Simulation summary

Task: estimate the r2SCAN+rVV10 result for YInGa2Cl6 (R3).
Answer: volume per atom 28.5 Å³/atom

Task: estimate the HSE06 result for scheelite-type NaErW₂O₈ (I-4, #82) (remark: 4f levels left out).
Answer: computed minimum direct band gap 5.35 eV, computed band gap with SOC 5.27 eV and computed SOC-corrected minimum direct gap 5.28 eV

Q: What does r2SCAN+U shifted to the HSE06 gap give for K₂Ni₃F₈ (C2/m, #12)?
A: The n(589 nm) for E ⊥ bc is 1.45, the c-axis refractive index at 589 nm is 1.46 and the nb(589 nm) is 1.46.

Task: estimate the r²SCAN result for Gd(OH)3 (P63/m).
Answer: electron effective mass for density of states calculations 0.60 mₑ, Nc at 300 K 1.2e+19 cm^-3, gap to the next-higher conduction band in the same spin channel 0.62 eV, mh* 1.4 mₑ, valence-band density-of-states effective mass 1.6 mₑ and hole effective density of states (Nv) at 300 K 4.9e+19 cm^-3